Computed values

crystal; space group; system; functional; remark; result
iron nickel boride FeNi3B2; Fmm2; -; optB86b-vdW; -; "electronic DOS in a window of about ±0.4 eV centered on the Fermi energy 0.808 states/eV per atom; spin polarization near EF -22.99 %; maximum site-projected spin moment 1.594 μB"
Ti3Ta3C4Si2; P-3m1; neutral Ti-on-Ta antisite (3-fold site), 48-atom cell; PBEsol; -; electronic DOS in a window of about ±0.4 eV centered on the Fermi energy 0.326 states/eV per atom
AuCuGe4P4; P2/c; -; HSE06; -; electronic DOS in a window of about ±0.4 eV centered on the Fermi energy 0.241 states/eV per atom
Sc3AuIn2; P4/mmm; Zn substituting for In, 1 in 8; HSE06; -; electronic DOS in a window of about ±0.4 eV centered on the Fermi energy 0.518 states/eV per atom
BHf2N; Cmcm; neutral V_{Hf} (5-fold site), simulation box of 32 atoms; r2SCAN+SOC; -; electronic DOS in a window of about ±0.4 eV centered on the Fermi energy 0.244 states/eV per atom
barium aluminum germanide Ba2Al7Ge; P-4m2; -; mBEEF; -; electronic DOS in a window of about ±0.4 eV centered on the Fermi energy 0.251 states/eV per atom
magnesium antimonide Mg7Sb; P-6m2; Cd_{Mg} (site 2 of 3), substituted fraction x = 1/42; optB88-vdW; -; electronic DOS in a window of about ±0.4 eV centered on the Fermi energy 0.375 states/eV per atom
Ca2PdCuAl4; Amm2; neutral Pd vacancy, 32-atom cell; HISS; -; electronic DOS in a window of about ±0.4 eV centered on the Fermi energy 0.304 states/eV per atom
Zr3NbC2N2; P-6m2; W substituting for Nb, 1 in 4; MS0; -; electronic DOS in a window of about ±0.4 eV centered on the Fermi energy 0.298 states/eV per atom
hafnium silicide Hf3Si2; P4/mbm; Au_{Si}, substituted fraction x = 1/12; vdW-DF-cx; -; electronic DOS in a window of about ±0.4 eV centered on the Fermi energy 0.702 states/eV per atom
PRh4Si; R-3m; S_{P}, substituted fraction x = 1/4; r2SCAN; -; electronic DOS in a window of about ±0.4 eV centered on the Fermi energy 0.456 states/eV per atom
scandium cobalt selenide Sc7Co2Se2; Imm2; -; LDA; -; electronic DOS in a window of about ±0.4 eV centered on the Fermi energy 0.903 states/eV per atom
Ti2Pt9Ge; P4/mmm; -; MGGAC; doubtful: the average over energy may be far from the value at the Fermi level itself, and can even change the other way; electronic DOS in a window of about ±0.4 eV centered on the Fermi energy 0.456 states/eV per atom
intermetallic SrMg6Zn4; P-6m2; neutral V_{Zn} (8-fold site), simulation box of 33 atoms; r2SCAN; -; electronic DOS in a window of about ±0.4 eV centered on the Fermi energy 0.382 states/eV per atom
intermetallic Hf3TiAl8; R3m; Nb_{Ti}, substituted fraction x = 1/4; OFR2; -; electronic DOS in a window of about ±0.4 eV centered on the Fermi energy 0.418 states/eV per atom
yttrium manganese platinum silicide Y2MnPt3Si4; P-4m2; Mg_{Mn}, substituted fraction x = 1/4; HSE12s; -; "electronic DOS in a window of about ±0.4 eV centered on the Fermi energy 0.283 states/eV per atom; spin polarization near EF 0.95 %; total spin moment per cell 12.37 μB; maximum site-projected spin moment 4.279 μB"
niobium molybdenum aluminum carbide Nb2Mo2AlC3; P63/mmc; W_{Mo}, x_W = 25%; PBEsol; -; electronic DOS in a window of about ±0.4 eV centered on the Fermi energy 0.462 states/eV per atom
intermetallic NiBi2; Pa-3; -; LDA; -; electronic DOS in a window of about ±0.4 eV centered on the Fermi energy 0.577 states/eV per atom
calcium niobium oxide CaNb3O8; P1; -; HSE06; -; electronic DOS in a window of about ±0.4 eV centered on the Fermi energy 0.198 states/eV per atom
CsCl-type ruthenium monosilicide; -; Mn_{Ru}, substituted fraction x = 1/16; HSE12s; -; electronic DOS in a window of about ±0.4 eV centered on the Fermi energy 0.100 states/eV per atom
intermetallic Pt5Sn; C2/m; -; r2SCAN; -; electronic DOS in a window of about ±0.4 eV centered on the Fermi energy 0.739 states/eV per atom
intermetallic CaLa2Bi9; P4/mmm; neutral V_{La}, simulation box of 24 atoms; PBEsol; -; electronic DOS in a window of about ±0.4 eV centered on the Fermi energy 0.592 states/eV per atom
CNZr6; P-31c; P_{N}, substituted fraction x = 1/4; PBEsol; -; electronic DOS in a window of about ±0.4 eV centered on the Fermi energy 0.908 states/eV per atom
intermetallic MoFe4Pt; F-43m; -; r2SCAN+rVV10; doubtful; "electronic DOS in a window of about ±0.4 eV centered on the Fermi energy 0.666 states/eV per atom; spin polarization near EF -24.97 %; maximum site-projected spin moment 2.578 μB"